Computed values

Calculations on AsFBr⁻ formation by electron attachment to gas-phase AsF₂Br with loss of a neutral fluorine atom with PBE0-D3(BJ)//ωB97X-D3(BJ) (remark: not checked against measurements; a ground state's spin is unsure) yield a thermochemical reaction threshold ΔE(0 K) of 3.09 eV.

With PBEsol + Boltzmann transport with a constant relaxation time, we obtain for V₃CP (No. 63) (r2SCAN-relaxed structure, a < c < b) (remark: the same calculation in r2SCAN missed its lab check on Hall coefficients for a constant mean free path; so anisotropic that a polycrystal's value can lie far from the mean) an ordinary Hall effect (OHE) coefficient in a weak a-axis magnetic field at 295 K (negative for electrons) of -3.56 ×10⁻¹⁰ m³/C, a low-field ordinary Hall constant at 295 K for a field applied along the b direction (positive if hole-like) of -1.40 ×10⁻¹⁰ m³/C, a low-field ordinary R_H (295 K, H ∥ c) of -1.52 ×10⁻¹⁰ m³/C and an ordinary Hall effect (OHE) coefficient averaged over orientations at 295 K (weak field, negative for electrons) of -2.16 ×10⁻¹⁰ m³/C.

With harmonic transition-state theory on optB88-vdW//rev-vdW-DF2, we obtain for the reaction SiH4* → SiH3* + H* on Si-terminated TaSi2(10-12) (remark: the same calculation in rev-vdW-DF2 missed its lab check on barriers) a log10 k_f(200 °C) in s⁻¹ of 12.8, a log10 k_f(300 °C) in s⁻¹ of 12.9, a log10 k_f(400 °C) in s⁻¹ of 13.0, a log10 of the reverse rate coefficient in s⁻¹ per surface site at 300 °C, for unit coverages of the reacting species of 8.3 and a log10 of the reactive uptake coefficient per gas-surface collision at T = 300 °C of 0.0.

With ωB97M-V/C-PCM//B3LYP-D4, we obtain for the hydrolysis of the Ge-H bond of GeH₂(SiH₃)-H (SiGe cluster model) in water (direct reaction in pure water with 3 more waters included explicitly, no intermediate adduct) (remark: this method missed its lab check; the change with temperature is unreliable; ωB97M-V's barriers for Ge and SiGe are far above those from measured etch rates) a base-10 logarithm of the per-bond Eyring rate (s⁻¹) in neat water at 80 °C of -18.1 and a base-10 logarithm of the per-bond Eyring rate (s⁻¹) in neat water at 160 °C of -13.9.

Calculations on an O atom (neighbours Ga at 1.84 Å (which has 4 O), Ga at 1.96 Å (3 O), Zn at 2.08 Å (4 O), Zn at 2.14 Å (5 O); 3.02 Å from the defect) at an O vacancy holding two H (charge 0; as two H on metals; the missing O was bonded to 1 Ga and 3 Zn; nearest metals Zn at 2.0 Å, Zn at 2.1 Å, Ga at 2.6 Å, Zn at 2.8 Å and Zn at 3.3 Å) in amorphous oxide with a metal composition of In:Ga:Zn = 1:3:6 with r2SCAN ΔSCF (remark: not checked against measurements; a learned potential made the glass) yield an oxygen 1s core-level binding energy minus its mean value in the film without defects of 0.64 eV.

Calculations on K single atom on a free-standing 1H-WS₂ monolayer with a single O-for-S substitution in the top S layer (as adsorbed, incident from above) with r2SCAN+rVV10 (remark: this method missed its lab check) yield a z coordinate relative to the sheet's mid-plane of 3.54 Å.

With HSE06 ΔSCF on r2SCAN geometries, we obtain for boron substituting for aluminum paired with silicon substituting for aluminum in AlN (charge +1, atom: Si with 4 N at 1.72 to 1.79 Å, part of the defect) (remark: such values missed their lab check; the frozen core may make Si's shifts 10 to 20% too large) a Si 2p binding energy minus that of silicon substituting for aluminum in charge state +1 of -0.50 eV.

Calculations on the reaction O-H* + Hf(OiPr)4 → O-Hf(OiPr)3* + iPrOH (first ligand exchange) on hydroxylated monoclinic HfO2(-111), with 2.3 terminal OH and 2.3 bridging OH per nm² (1.31 nm² cell) with r2SCAN+rVV10 (remark: not checked against measurements) yield a binding energy before reaction (negative if bound) of -4.14 eV, a ΔE_rxn from the separated reactants to the separated products of -3.26 eV, a ΔE_rxn from the separated reactants to the adsorbed products, prior to desorption of -3.58 eV and an energy cost of desorbing the gaseous product from the surface of 0.32 eV.

Calculations on a Hf atom (bonded to 5 O at 2.09 to 2.21 Å and 1 Ru at 2.69 Å; 2.5 Å into the amorphous HfO2 from the electrode's outer plane) in a stack of amorphous HfO₂ layer contacted on both sides by Ru(0001) with r2SCAN (remark: one small model of the interface; the stack has a lower, rebuilt form) yield a Hf Bader charge (ground state) of 2.48 e and an on-site electron population difference, core-hole state minus ground state, in bands within ~1 eV of E_F of 0.30.

With r2SCAN+rVV10, we obtain for H2S adsorbed on hydroxylated α-Al2O3(0001), with 5.1 terminal OH and 5.1 bridging OH per nm² (coverage 0.73 per nm², intact) a shortest S-H···O hydrogen bond length, from adsorbate H to acceptor O of 1.96 Å and a largest Δr(S–H) upon adsorption of 0.018 Å.

Calculations on the reaction Sc(cyclo[C(CH2)CHCHCHCH])* → Sc* + cyclo[C(CH2)CHCHCHCH]* on Al/Sc-terminated Al3Sc(111) with rev-vdW-DF2 (remark: this method missed its lab check; a much lower path may exist; DFT didn't follow the whole path) yield an E_a from the adsorbed reactant of 1.93 eV.

Calculations on Cr on Zr's site in free-standing monolayer 1T-ZrS2 with r2SCAN+rVV10 + spin-orbit coupling (remark: depends on the cell's size; one charge is never the lowest in HSE06 (negative U); such values missed their lab check) yield a (+/0) donor level above the valence band of -0.10 eV, a (+/0) donor level below the conduction band of 1.59 eV and a vacuum-aligned ε(+1/0) of -6.86 eV.

With ωB97M-V//ωB97X-D3(BJ), we obtain for gas-phase silyl group transfer between TiCl₄ and SiH₄ producing Ti(SiH₃)Cl₃ and HCl a κ_Eck at 100 °C for the highest-lying TS of 1.2, a κ_Eck at 200 °C for the highest-lying TS of 1.1, a κ_Eck at 300 °C for the highest-lying TS of 1.1 and a κ_Eck at 400 °C for the highest-lying TS of 1.

With rev-vdW-DF2, we obtain for a 5-atom Pt cluster on bare β-Si3N4(0001) (unreacted with the surface) (remark: the same calculation in r2SCAN+rVV10 missed its lab check; the surface is metastable, as it has a lower form) an energy of the heaped or upright form less the flat-lying form of 0.91 eV.

Calculations on an O atom (bonded to 3 In and 1 Ga at 1.99 to 2.36 Å) in amorphous oxide with a metal composition of In:Ga:Zn = 3:1:2 (melt-quench model no. 6, without defects) with LAK on r2SCAN geometries (remark: such values missed their lab check; a learned potential made the glass) yield an oxygen-17 quadrupolar coupling C_Q of -3.14 MHz.

Calculations on the reaction [C2H3O2]H* + HfCl4 → [C2H3O2]HfCl3* + HCl at a full inhibitor layer of acetic acid (bound by AcOH + OH* → C2H3O2* + H2O; 3.9 per nm²) on amorphous Ta2O5 with 4.7 OH per nm² (1.27 nm² cell, gas at 10 Pa) with transition-state theory on optB88-vdW//r2SCAN+rVV10 (remark: not checked against measurements; an unconfirmed saddle; one patch of a glass that a learned potential made; the slab has a lower form; with estimated vibrations) yield an Arrhenius activation energy of the reaction from the adsorbed state at 250 °C of 1.32 eV, a log10 of the first-order rate constant for reaction of the adsorbed species, in s⁻¹, at 250 °C of 0.4, a log10 of the reverse rate constant in s⁻¹ at 250 °C of 9.2 and a log10 of the reaction probability per surface collision at 250 °C of -0.1.

With HSE06 on r2SCAN geometries, we obtain for an O atom (bonded to 2 In and 1 Zn; 3.28 Å from the defect) at an O vacancy (charge +2; the missing O was bonded to 1 In, 1 Ga and 2 Zn; nearest metals Zn at 2.0 Å, Ga at 2.1 Å, In at 2.3 Å, Zn at 2.8 Å and Zn at 3.0 Å) in amorphous oxide with a metal composition of In:Ga:Zn = 5:1:6 (remark: such values missed their lab check; a learned potential made the glass) an oxygen-17 quadrupolar coupling C_Q of 4.44 MHz.

Calculations on Cu on V's site in VN (P-6m2) with PBEsol on r2SCAN geometries (remark: not checked against measurements) yield a defect formation energy of dissolved Cu, chemical potentials fixed by bulk Cu and bulk V of 4.73 eV.

With r2SCAN+rVV10, we obtain for the band of the bend of OH bonded to three Mg (6 modes per cell) at the reacting site after the step O-H* + MoO2Cl2 → O-MoO2Cl* + HCl on hydroxylated MgO(111), with 13.1 bridging OH per nm² (simulation cell of 0.9 nm²) (remark: such values missed their lab check in r2SCAN+rVV10; the product may have lower forms; less sure, as it couples to atoms that were held) a mean harmonic wavenumber weighted by IR intensity of 697 1/cm and a harmonic wavenumber after deuteration (H → D) of 534 1/cm.

With HSE06 on r2SCAN geometries, we obtain for a Zn atom (bonded to 4 O; 2.45 Å from the defect) at interstitial H (charge +1; as a hydroxyl; nearest metals Zn at 2.3 Å, Zn at 2.4 Å, In at 2.4 Å, Zn at 2.4 Å and In at 2.8 Å) in amorphous In-Zn oxide (In:Zn = 1:2) (remark: such values missed their lab check; a learned potential made the glass) a ⁶⁷Zn NQCC (C_Q) of -28.5 MHz.

With r2SCAN, we obtain for interstitial N at the coincidence interface of Al-terminated θ-CuAl2(001) with O-terminated α-quartz SiO2(0001) (1 solute per 1.08 nm², 3:5 surface unit cell match, twist angle 15°, SiO₂ strain 3.5% and -0.4%) (remark: this method missed its lab check; an idealized interface, with no sites tried inside the SiO2; the partner has distorted; the conductor would break within itself first; the fracture surfaces are metastable; the bare oxygen-rich face may have a lower form) a change in Griffith work of interfacial separation per solute atom (Rice-Wang, negative if embrittling), solute on the CuAl₂ fracture surface of 0.40 eV and a change in work of separation per unit area, solute on the CuAl₂ fracture surface of 0.06 J/m^2.

Calculations on the gas-phase ion-pair formation e⁻ + Ru(acac)2(CO)2 → Ru(acac)2(CO)⁻ + CO⁺ + e⁻ (acac: acetylacetonato) with ωB97M-V//ωB97X-D3(BJ) (remark: not checked against measurements) yield a thermochemical reaction threshold ΔE(0 K) of 14.74 eV.

With HSE06, we obtain for Cu on Ga's site in beta-Ga2O3 (C2/m) (in its lowest form at each charge) (remark: the supercell may bias an open shell's anisotropy; not checked against measurements) a (0/-1) charge transition level above the VBM at -1.5% hydrostatic volume change of 2.127 eV, a (0/-1) charge transition level above the VBM at +1.5% hydrostatic volume change of 1.989 eV, a (0/-1) charge transition level above the VBM at -2% biaxial strain in the (001) plane of 2.197 eV, a (0/-1) charge transition level above the VBM at +2% biaxial strain in the (001) plane of 1.807 eV, an ε(0/-1) − E_VBM under [100] uniaxial stress at -1% strain of 2.052 eV and an ε(0/-1) − E_VBM under [100] uniaxial stress at +1% strain of 2.059 eV.

Calculations on a free pair of neutral tin and lutetium atoms (lowest state found, E(AB) − E(A) − E(B)) with scalar-relativistic Hartree-Fock (remark: not checked against measurements) yield an interatomic potential at 1.5 Å of 37.37 eV, an interatomic potential at 1.6 Å of 25.63 eV, an interatomic potential at 1.8 Å of 12.22 eV, an interatomic potential at 2 Å of 5.849 eV, an interatomic potential at 2.2 Å of 2.304 eV and an interatomic potential at 2.4 Å of 0.071 eV.